Computed values

rev-vdW-DF2 run on adsorbed HCOO on the (110) surface of tungsten, supercell area of 1.14 nm² (remark: a forced packing, past saturation) finished: average formation energy per adsorbate at a coverage of 9.7 nm⁻², relative to gas-phase H₂O, CH₄ and H₂ = 0.58 eV, average formation energy per adsorbate at a coverage of 10.5 nm⁻², relative to gas-phase H₂O, CH₄ and H₂ = 0.84 eV, average formation energy per adsorbate at a coverage of 11.4 nm⁻², relative to gas-phase H₂O, CH₄ and H₂ = 1.17 eV
rev-vdW-DF2 run on an adlayer of Cp on Rh(211), 1.07 nm² cell (remark: not checked against measurements) finished: E_form per adsorbate (mean, 0.9 nm⁻², reference states CH₄(g), H₂(g)) = 3.47 eV, E_form per adsorbate (mean, 1.9 nm⁻², reference states CH₄(g), H₂(g)) = 3.53 eV, E_form per adsorbate (mean, 2.8 nm⁻², reference states CH₄(g), H₂(g)) = 3.78 eV, E_form per adsorbate (mean, 3.7 nm⁻², reference states CH₄(g), H₂(g)) = 4.23 eV
rev-vdW-DF2 run on adsorbed NH on the (101̄5) surface of ruthenium, supercell area of 1.35 nm² (remark: at best metastable in rev-vdW-DF2) finished: E_form per adsorbate (mean, 15.5 nm⁻², reference states NH₃(g), H₂(g)) = 0.17 eV
RPBE//rev-vdW-DF2 run on adsorbed CH₃C on the (111) surface of platinum, supercell area of 1.29 nm² finished: E_form per adsorbate (mean, 9.3 nm⁻², reference states CH₄(g), H₂(g)) = 2.68 eV, E_form per adsorbate (mean, 10.1 nm⁻², reference states CH₄(g), H₂(g)) = 2.86 eV, E_form per adsorbate (mean, 10.9 nm⁻², reference states CH₄(g), H₂(g)) = 3.04 eV
RPBE//rev-vdW-DF2 run on C/Ir(111) adlayer system with atomic C, supercell area of 1.03 nm² finished: E_form per adsorbate (mean, 11.6 nm⁻², reference states CH₄(g), H₂(g)) = 2.89 eV, E_form per adsorbate (mean, 12.6 nm⁻², reference states CH₄(g), H₂(g)) = 3.05 eV
optB88-vdW//rev-vdW-DF2 run on CH₃CH(CH₂)CH₃/NiAl(110), Al/Ni-terminated surface, supercell area of 0.94 nm² (remark: not checked against measurements; at best metastable in rev-vdW-DF2; a forced packing, past saturation) finished: E_form per adsorbate (mean, 8.5 nm⁻², reference states CH₄(g), H₂(g)) = 5.63 eV
rev-vdW-DF2 run on OH/NiSi(111), Ni/Si-terminated surface, supercell area of 1.16 nm² (remark: not checked against measurements; the surface itself rearranges) finished: E_form per adsorbate (mean, 12.1 nm⁻², reference states H₂O(g), H₂(g)) = -0.99 eV
RPBE//rev-vdW-DF2 run on atomic O overlayer on Si-terminated RhSi(011) in the MnP structure, with axes b < a < c, supercell area of 1.58 nm² (remark: not checked against measurements; the surface itself rearranges; lies above a mixture of thinner and denser layers in rev-vdW-DF2; may be far too high, as forms that rebuild the surface were set aside) finished: mean energy of formation per adsorbate from O₂(g) at 13.3 per nm² = -1.99 eV